Crystal  Case  Theory  Remark  Result
Fe_4 cluster on α-cristobalite SiO2(101) (2.4 OSiMe3/nm², 2.4 OH/nm²)  lowest-energy structure lying parallel to the surface  r2SCAN+rVV10  a lower flat form between the capping groups may have been missed; the flat form isn't level  closest Fe···Fe contact within the cluster 2.28 angstrom; nearest-neighbor distance to a surface H atom 2.27 angstrom; cluster charge by Bader (QTAIM) partitioning 0.09 e; Hirshfeld-partitioned net spin moment on the supported cluster 13.8 Bohr magnetons; adhesion energy from a single-point free-cluster reference at the supported geometry (positive if bound) 0.63 eV
supported Fe6 cluster on the bare (10-10) facet of ZnO in the wurtzite (B4) structure  lowest-energy structure lying parallel to the surface  r2SCAN+rVV10  the flat form isn't level  closest Fe···Fe contact within the cluster 2.22 angstrom; nearest-neighbor distance to a surface O atom 1.88 angstrom; cluster charge by Bader (QTAIM) partitioning 1.42 e; Hirshfeld-partitioned net spin moment on the supported cluster 19.1 Bohr magnetons; adhesion energy from a single-point free-cluster reference at the supported geometry (positive if bound) 8.62 eV
Fe_4 on F-terminated TiN(111), F filling every site of the next N layer  energetically best mounded or standing shape  r2SCAN+rVV10  an idealized termination  closest Fe···Fe contact within the cluster 2.29 angstrom; nearest-neighbor distance to a surface F atom 2.08 angstrom; cluster charge by Bader (QTAIM) partitioning 0.59 e; Hirshfeld-partitioned net spin moment on the supported cluster 13.2 Bohr magnetons; adhesion energy from a single-point free-cluster reference at the supported geometry (positive if bound) 0.61 eV
2-atom Fe cluster on the Co(0001) surface  lowest-energy structure lying parallel to the surface  RPBE  -  closest Fe···Fe contact within the cluster 2.68 angstrom; nearest-neighbor distance to a surface Co atom 2.32 angstrom; cluster charge by Bader (QTAIM) partitioning 0.40 e; Hirshfeld-partitioned net spin moment on the supported cluster 6.4 Bohr magnetons; adhesion energy from a single-point free-cluster reference at the supported geometry (positive if bound) 5.56 eV
2-atom Fe cluster on the Pt(111) surface  lowest-energy structure lying parallel to the surface  r2SCAN+rVV10  includes a change of the slab's own moment  closest Fe···Fe contact within the cluster 2.69 angstrom; nearest-neighbor distance to a surface Pt atom 2.39 angstrom; cluster charge by Bader (QTAIM) partitioning 1.37 e; Hirshfeld-partitioned net spin moment on the supported cluster 7.2 Bohr magnetons; adhesion energy from a single-point free-cluster reference at the supported geometry (positive if bound) 7.75 eV
a 3-atom Fe cluster on Cu(100)  lowest flat-lying form  r2SCAN+rVV10  -  closest Fe···Fe contact within the cluster 2.30 angstrom; nearest-neighbor distance to a surface Cu atom 2.36 angstrom; cluster charge by Bader (QTAIM) partitioning 0.65 e; Hirshfeld-partitioned net spin moment on the supported cluster 9.8 Bohr magnetons; adhesion energy from a single-point free-cluster reference at the supported geometry (positive if bound) 6.86 eV